Simulation summary

compound	symmetry	system	theory	result
Sc2CoNi2Si	C2/m	-	r2SCAN	energy of formation -0.6 eV per atom
Cs₂GaReN₄	I4̄	(100)-oriented surface	r2SCAN+rVV10	surface energy 0.7 J/m²